DFT results

Calculations on RbGeIO$_{6}$ (#149) (evaluated at temperature T = 300 K) with r²SCAN yield a κ$_{L}$ along a of 8.6 W/m·K, a phonon thermal conductivity along b of 8.6 W/m·K and a κ$_{ph}$ ∥ c of 1.4 W/m·K.
Calculations on LuBiO$_{2}$ (#166) (evaluated at temperature T = 600 K) with r²SCAN (remark: metallic, and in good metals electrons carry most of the heat; the lattice part leaves out scattering by electrons, so may be too high) yield a κ$_{L}$ along a of 3.4 W/m·K, a phonon thermal conductivity along b of 3.4 W/m·K and a κ$_{ph}$ ∥ c of 3.2 W/m·K.
With r²SCAN, we obtain for Al2AsP (P-4m2) (at 600 K) a κ$_{L}$ along a of 29 W/m·K, a phonon thermal conductivity along b of 29 W/m·K and a κ$_{ph}$ ∥ c of 23 W/m·K.
Calculations on UTiNb$_{2}$O$_{10}$ (#70) (evaluated at temperature T = 300 K) with r²SCAN yield a κ$_{L}$ along a of 3.2 W/m·K, a phonon thermal conductivity along b of 2.8 W/m·K and a κ$_{ph}$ ∥ c of 2.1 W/m·K.